| formula | space group | method | magnetic moment [μB per atom] |
|---|---|---|---|
| La3Fe2In3 | C2/m | r2SCAN | 0.00 |
| YFe4Si2 | Pnnm | r2SCAN | 1.31 |
| YNi3Si2 | P6/mmm | r2SCAN | 0.13 |
| K4AgPu3O12 | Im-3m | r2SCAN | 0.00 |